First-principles data

DD-PBE0 on HSE06 geometries predicts that a nearest-neighbor C_O–Zr_Al pair in alpha-Al2O3 (charge 0, spin 1/2, about C1 symmetry, nucleus: Zr with 5 O at 2.00 to 2.18 Å and 1 C at 2.04 Å, part of the defect, 2.04 Å from the atom with the most spin) has a ⁹¹Zr quadrupole coupling constant C_Q of 19.9 MHz and an atomic spin population (Voronoi partitioning) of 0.081 electrons.
DFT-HSE06 gives a nearest-neighbor Ti_Zr–O_i pair in monoclinic ZrO2 (charge +1, spin 1/2, about C1 symmetry, nucleus: Zr with 8 O at 2.10 to 2.37 Å, 2.2 Å from the atom with the most spin) a ⁹¹Zr quadrupole coupling constant C_Q of -39.2 MHz, a η_Q of 0.69, an atomic spin population (Voronoi partitioning) of -0.013 electrons, a local s-channel spin population (PAW-sphere projection) of -0.002 electrons, a l = 1 component of the spin population in the atom's PAW sphere of -0.001 electrons and a N_d↑ − N_d↓ in the atom's PAW sphere of -0.009 electrons.
r2SCAN on HSE06 geometries gives a nearest-neighbor C_O–Mg_Hf pair in hafnium zirconium oxide (HfZrO4) in No. 7 (polar orthorhombic phase, Hf and Zr in alternate (001) planes, charge -1, spin 1/2, on the O site with 2 Hf and 1 Zr at a mean 2.11 Å, about C1 symmetry, nucleus: Zr with 6 O at 2.06 to 2.44 Å and 1 C at 2.31 Å, 2.31 Å from the atom with the most spin) a ⁹¹Zr quadrupole coupling constant C_Q of 35.2 MHz and an atomic spin population (Voronoi partitioning) of 0.041 electrons.
DD-PBE0 on HSE06 geometries predicts that a nearest-neighbor Nb_Hf–Zr_Hf pair in monoclinic HfO2 in No. 14 (charge -1, spin 1, about C1 symmetry, nucleus: Zr with 7 O at 1.99 to 2.28 Å, part of the defect, 3.92 Å from the atom with the most spin) (remark: not checked against measurements) has a ⁹¹Zr quadrupole coupling constant C_Q of -30.5 MHz.
r2SCAN on HSE06 geometries predicts that a nearest-neighbor F_O–N_O pair in zircon-type ZrSiO4 (charge +1, spin 1/2, about Cs symmetry, nucleus: Zr with 6 O at 2.07 to 2.25 Å, 1 N at 2.22 Å and 1 F at 2.61 Å, 2.22 Å from the atom with the most spin) has a ⁹¹Zr quadrupole coupling constant C_Q of -48.1 MHz and an atomic spin population (Voronoi partitioning) of -0.007 electrons.
DD-PBE0 on HSE06 geometries predicts that Zr on Al's site next to a vacancy of N in wurtzite AlN in P63mc (charge 0, spin 1, about Cs symmetry, nucleus: Zr with 4 N at 2.10 to 2.86 Å, part of the defect and with the most spin) (remark: not checked against measurements) has a ⁹¹Zr quadrupole coupling constant C_Q of 20.5 MHz.